First-principles data

According to RPBE ΔSCF on r2SCAN+rVV10 geometries, a surface W atom (bonded to 10 W, and to Cl of the adsorbate; level with the adsorbate-free surface's top heavy atom; one of 6 alike) beside reacted InCl3 (split into In (on W) and 3 × Cl (on W)) on clean (110) surface of tungsten (coverage 0.88 per nm²) (remark: its lab check passed, but had no case like this; other products may be lower) has a W 4f7/2 BE (vs. EF, one-point calibration to experiment) of 31.21 eV and a W 4f7/2 binding energy shift relative to the substrate peak of -0.18 eV.

At the PBEsol ΔSCF on r2SCAN+rVV10 geometries level, a W atom (in C5O5W; bonded to 5 C, and to Ti of the surface) of the adsorbed product of the step W(CO)6 → W(CO)5* + CO* on bare TiN(100) (coverage 0.86 per nm²) (remark: its lab check passed, but had no case like this; the program warned about the relaxation's electronic state; its calibration, in a metal, may not carry over; the product may have lower forms; less sure for a transition metal in a compound) shows a W 4f7/2 BE (vs. EF, one-point calibration to experiment) of 31.15 eV.

According to HSE06 ΔSCF on r2SCAN+rVV10 geometries, a W atom (in C8H19N2OW; bonded to 2 N and O, and to 2 O of the surface) of the adsorbed product of the step O-W(NtBu)2(NMe2)* + H2O → O-W(NtBu)2(OH)* + HNMe2 (earlier: W(NtBu)2(NMe2)2 binds at O-H and loses NMe2 as HNMe2) on hydroxylated monoclinic HfO2(-111) surface (2.3 terminal OH/nm², 2.3 bridging OH/nm²) (coverage 0.76 per nm²) (remark: its lab check passed, but had no case like this; its calibration, in a metal, may not carry over; the product may have lower forms; less sure for a transition metal in a compound) has a W 4f7/2 core-level binding energy (CLBE, from the surface's pre-adsorption vacuum level, aligned to one measured peak) of 39.38 eV.

According to PBEsol ΔSCF on r2SCAN+rVV10 geometries, a W atom (in a molecule with no bond to the surface; bonded to 6 C) of intact adsorbed W(CO)6 on am-InGaZnO4 with a surface OH concentration of 6.9 per nm² (coverage 0.86 per nm²) (remark: its lab check passed, but had no case like this; one small patch, and a learned potential made the glass; the surface is metastable, as it has a lower form; its calibration, in a metal, may not carry over; less sure for a transition metal in a compound) has a W 4f7/2 core-level binding energy (CLBE, from the surface's pre-adsorption vacuum level, aligned to one measured peak) of 36.82 eV.

At the r2SCAN ΔSCF level, a W atom (bonded to 1 O at 2.29 Å and 11 W at 2.72 to 3.32 Å; 2.9 Å from the defect's centre; 1.4 Å into the electrode from the electrode's outer plane that the polarization points towards) at a W vacancy (in the electrode's outer plane that the polarization points towards) in a stack of orthorhombic Hf0.5Zr0.5O2 sandwiched between W(001) electrodes with 6.0 additional O atoms/nm² (remark: atoms' shifts narrowly missed their lab check; one small model of the interface; the stack has a lower, rebuilt form; includes a wider rearrangement of the stack; atoms move off their sites) shows a Fermi-level-referenced W 4f7/2 binding energy (calibrated with one measured line) of 31.23 eV and a W 4f core-level shift relative to the mean binding energy inside the defect-free electrode of 0.25 eV.

At the r2SCAN ΔSCF on r2SCAN+rVV10 geometries level, a W atom (bonded to 6 C, and to Ga of the surface) of intact adsorbed W(CO)6 on bare GaN(10-10) (coverage 1.01 per nm²) (remark: its lab check passed, but had no case like this; its calibration, in a metal, may not carry over; at best metastable, as a reacted form is lower; less sure for a transition metal in a compound) shows a W 4f7/2 core-level binding energy (CLBE, from the surface's pre-adsorption vacuum level, aligned to one measured peak) of 37.22 eV.

According to r2SCAN ΔSCF, a W atom (bonded to 1 O at 2.12 Å and 10 W at 2.67 to 3.23 Å; in the electrode's outer plane) in a stack of a-Al2O3 with W(110) top and bottom electrodes (remark: atoms' shifts narrowly missed their lab check; one small model of the interface; the stack has a lower, rebuilt form) has a Fermi-level-referenced W 4f7/2 binding energy (calibrated with one measured line) of 31.21 eV and a W 4f BE shift vs. the electrode-interior average of 0.10 eV.

At the RPBE ΔSCF on r2SCAN+rVV10 geometries level, a W atom (in Cl4W; bonded to 4 Cl, and to 3 Rh of the surface) of the adsorbed product of the step WCl5 → WCl4* + Cl* on clean (111) surface of rhodium (coverage 1.01 per nm²) (remark: its lab check passed, but had no case like this; its calibration, in a metal, may not carry over; the product may have lower forms; less sure for a transition metal in a compound) shows a W 4f7/2 BE (vs. EF, one-point calibration to experiment) of 32.44 eV.